{"compound": "trigonal TaTiCN", "space_group": "P3m1", "method": "PBE", "average volume per atom [Å³ per atom]": 10.9}
{"compound": "TaNiSi2", "space_group": "P4/mmm", "method": "MACE-MPA-0 (machine-learned potential)", "C11 [GPa]": 201.2, "C12 [GPa]": 205.7, "C13 [GPa]": 163.2, "C33 [GPa]": 288.8, "C44 [GPa]": 79.05}
{"compound": "tetragonal PtCoNi6", "space_group": "P4/mmm", "method": "r2SCAN", "total magnetic moment per atom [μB/atom]": 0.85}
{"compound": "trigonal Si6GeSn5", "space_group": "P3m1", "system": "-1% biaxial strain in the (0001) plane", "method": "PET-OMat-S+D3(BJ) (machine-learned potential)", "strain-induced change in total energy [meV/atom]": 1.971, "mean in-plane stress (negative in compression) [GPa]": -1.252}
{"compound": "trigonal Ge2SiC", "space_group": "P3m1", "method": "PET-MAD-S 1.6 (machine-learned potential)", "average volume per atom [Å³ per atom]": 16.4}
{"compound": "orthorhombic Ta2O5", "space_group": "Cmmm", "system": "+0.75% biaxial strain in the (001) plane", "method": "revPBE", "min. optical phonon freq. at Γ (imag. as negative) [cm^-1]": -55.82, "orientationally averaged electronic relative permittivity ε_r,∞": 5.355, "direction-averaged n(0)": 2.314, "observed": "unstrained Ta2O5 (phase not stated): electronic permittivity 4.84 (from refractive index squared), refractive index 2.28 (at 400 nm)"}
{"compound": "orthorhombic Ba2SrTi3O9", "space_group": "Cmmm", "method": "PBEsol", "unit cell dimension a [Å]": 5.591, "unit-cell parameter b [Å]": 16.75, "unit-cell parameter c [Å]": 3.950, "crystal density [g cm⁻³]": 5.835, "average nearest-neighbor distance [Å]": 2.131, "minimum first-shell coordination distance d_min of Ti [Å]": 1.961}
{"compound": "cubic ZnS", "space_group": "F-43m", "system": "on the lattice of ZnSe", "method": "PBE+D3(BJ)", "Voigt–Reuss–Hill shear modulus [GPa]": 30.00, "Young's modulus (Voigt–Reuss–Hill average) [GPa]": 70.28, "C11 [GPa]": 63.67, "C12 [GPa]": 21.62, "C44 [GPa]": 38.07, "observed": "unstrained ZnS (F-43m): Young's modulus 74 GPa (polycrystal, standard CVD); unstrained ZnS (cubic, F-43m): C44 46.1 GPa (293 K); unstrained ZnS (sphalerite, F-43m): shear modulus 32.3 GPa (isotropic polycrystal average); unstrained ZnS (zinc blende, F-43m): C12 62.7 GPa; unstrained ZnS (zincblende, F-43m): C11 104.6 GPa (300 K)"}